DFT results

When LaSrSi2 in Pmc2_1 is calculated with MACE-MPA-0 (machine-learned potential), the ΔHf is -0.6 eV/atom.